Within r2SCAN, SrBe2P2 [#139] (remark: without LO-TO splitting) is found to have a highest-frequency Γ mode without LO–TO splitting of 587 cm-1.
AuGaSTe [Cc] was studied in MACE-MPA-0+D3(BJ) (machine-learned potential), where its lowest ω_opt(Γ) (< 0 if imaginary) equals 35.17 cm-1.
ZrNbZn6 [#123] was studied in optB86b-vdW, where its D(E) averaged from about 0.2 eV below to about 0.2 eV above E_F equals 0.529 states/eV per atom.
Within LDA, PtTe [#166] (+1.2% uniaxial deformation along [1-100]) is found to have a D(E) averaged from about 0.2 eV below to about 0.2 eV above E_F of 0.471 states/eV per atom and an average electron speed at the Fermi level of 7.885 10⁵ m/s.
Within PET-OMat-S (machine-learned potential), Sc2SbBi [P63/mmc] (at 2 GPa) (remark: without LO-TO splitting) is found to have a highest-frequency Γ mode without LO–TO splitting of 244 cm-1.
MgTaPt2 [P4/mmm] was studied in PET-OMat-S (machine-learned potential) (remark: without LO-TO splitting), where its highest-frequency Γ mode without LO–TO splitting equals 289 cm-1.
Rb3KH4 [Cmmm] was studied in LDA, where its V/N equals 22 Å³/atom.
Within PBEsol, Sc5Co4Cu [#123] (remark: without LO-TO splitting) is found to have a highest-frequency Γ mode without LO–TO splitting of 316 cm-1.
SrCa2PbTe2Se2 [#10] was studied in r2SCAN, where its mass density equals 5.184 g/cm^3, its mean NN distance equals 3.128 Å, its unit-cell edge length a equals 7.715 Å, its lattice parameter b equals 4.470 Å, its lattice parameter c equals 7.751 Å and its conventional unit-cell parameter β equals 109.2 degrees.
MgYCu2Ga2 [#164] was studied in HSE06, where its D(E) averaged from about 0.2 eV below to about 0.2 eV above E_F equals 0.396 states/eV per atom.
Within r2SCAN, TiIrGe [#187] is found to have a V/N of 15 Å³/atom.
Within r2SCAN+D3(BJ), LiYCl4 [#12] (+2% uniaxial deformation along [010]) is found to have a V/N of 25 Å³/atom.
Within r2SCAN, KSnGaF6 [P312] is found to have a lowest ω_opt(Γ) (< 0 if imaginary) of -81.22 cm-1, a mean electronic dielectric constant ε_∞ of 2.567, a long-wavelength refractive index n_∞ averaged over polarisation directions of 1.602 and a double refraction (n_e − n_o) of -0.009.
Rb4ZnSb2 [#166] was studied in r2SCAN (remark: without LO-TO splitting), where its highest-frequency Γ mode without LO–TO splitting equals 282 cm-1.
Ru2AlCu [#166] was studied in PET-OMat-S (machine-learned potential), where its ΔH_f equals 0.0 eV/atom.
Zr4CuAg [P4/mmm] was studied in r2SCAN, where its D(E) averaged from about 0.2 eV below to about 0.2 eV above E_F equals 0.600 states/eV per atom, its polarization-averaged intraband plasma energy equals 3.141 eV, its unscreened plasma energy in the basal plane equals 3.292 eV, its ω_p ∥ c equals 2.813 eV, its (ρλ)_avg over directions equals 20.54 10⁻¹⁶ Ω m² and its (ρλ)_ab equals 17.64 10⁻¹⁶ Ω m².
Within r2SCAN, Y3Zn2CdIn6 [#12] (+2% [010] uniaxial strain, lateral dimensions fixed) (remark: without LO-TO splitting) is found to have a highest-frequency Γ mode without LO–TO splitting of 183 cm-1.
Ge2C3 [Imma] was studied in r2SCAN, where its ΔH_f equals 0.9 eV/atom.
Within vdW-DF3-opt2, Ta2Pd [#129] is found to have a ΔH_f of -0.3 eV/atom.
Y3As2Bi [#164] was studied in PBEsol, where its unit-cell edge length a equals 4.137 Å, its lattice parameter c equals 10.42 Å, its mass density equals 6.724 g/cm^3 and its mean NN distance equals 2.911 Å.
ZrPdGe [#189] was studied in HSE06, where its ΔH_f equals -1.0 eV/atom.
Within HSE12, C11b Cr2Al [I4/mmm] (+1% uniaxial strain along [100]) is found to have a D(E) averaged from about 0.2 eV below to about 0.2 eV above E_F of 0.379 states/eV per atom, an average electron speed at the Fermi level of 5.787 10⁵ m/s, an energy difference ΔE with respect to the unstrained lattice of 1.463 meV/atom and a uniaxial stress σ (positive in tension) of 3.725 GPa.
Ba4ZrSnO8 [#65] was studied in PBEsol, where its average κ_L at 300 K equals 3.415 W/(m·K) and its directionally averaged lattice thermal conductivity at 300 K without isotope scattering equals 3.426 W/(m·K).
Within rVV10, ordered GeS0.25Se0.25Te0.5 [#6] is found to have a ΔH_f of -0.2 eV/atom.